At the DFT-r2SCAN level, InPd₃La₂Ge₄ in No. 115 shows a permittivity at 633 nm (ε1) of 5.0 and a permittivity at 633 nm (ε2) of 17. At the DFT-r2SCAN level, In₄PtPdSr₂ in No. 38 shows a permittivity at 633 nm (ε1) of -1.4 and a permittivity at 633 nm (ε2) of 15. At the DFT-r2SCAN level, CoRu3 in P-6m2 shows a permittivity at 633 nm (ε1) of -8.9 and a permittivity at 633 nm (ε2) of 57. According to DFT-r2SCAN, Mo₃Ti₂Si₃ in No. 72 has a permittivity at 633 nm (ε1) of -1.5 and a permittivity at 633 nm (ε2) of 24. At the DFT-r2SCAN level, ZrPd14Au in P4/mmm shows a permittivity at 633 nm (ε1) of -12 and a permittivity at 633 nm (ε2) of 20. According to DFT-r2SCAN, Au₄Ag₃Ge in No. 139 has a permittivity at 633 nm (ε1) of -15 and a permittivity at 633 nm (ε2) of 16. At the DFT-r2SCAN level, Y₈P₄S₃ in No. 12 shows a permittivity at 633 nm (ε1) of 0.08 and a permittivity at 633 nm (ε2) of 4.0. According to DFT-r2SCAN, Ba2LuO4 in I4/mmm has a permittivity at 633 nm (ε1) of -1.0 and a permittivity at 633 nm (ε2) of 0.68. According to r2SCAN+rVV10, SrCa2LaSe4 in P2/m has a permittivity at 633 nm (ε1) of 2.8 and a permittivity at 633 nm (ε2) of 0.69. At the DFT-r2SCAN level, Mg₄ScY₃ in No. 123 shows a permittivity at 633 nm (ε1) of -2.6 and a permittivity at 633 nm (ε2) of 17. According to DFT-r2SCAN, RuV₂N in No. 160 has a permittivity at 633 nm (ε1) of -7.6 and a permittivity at 633 nm (ε2) of 53. According to DFT-r2SCAN, AuPt₃Ca₂Ge₄ in No. 115 has a permittivity at 633 nm (ε1) of -9.8 and a permittivity at 633 nm (ε2) of 13.